{"formula": "orthorhombic CrSr2O4Cl", "sg": "Pbcm", "xc": "r2SCAN+rVV10", "maximum local spin moment [Bohr magnetons]": 0.744}
{"formula": "monoclinic AlGaY2N4(010)", "sg": "Cm", "case": "8.7 Å thick layer", "xc": "DFT-r2SCAN", "remark": "doubtful: it includes the strain energy of another functional's geometry", "surface energy per unit area [J m-2]": 0.8}